Computed values

Q: What does DD-RSH-CAM give for Na_Ti in tausonite (SrTiO3)?
A: The d_min(Na–O), q = +1 is 2.09 Å, the off-center displacement of Na (charge state +1) is 0.02 Å, the d_min(Na–O), q = 0 is 2.02 Å, the off-center displacement of Na (charge state 0) is 0.22 Å, the d_min(Na–O), q = -3 is 2.15 Å and the off-center displacement of Na (charge state -3) is 0.00 Å.

Task: estimate the HSE06 result for Na_Zr in m-ZrO2.
Answer: d_min(Na–O), q = -3 2.20 Å and off-center displacement of Na (charge state -3) 0.07 Å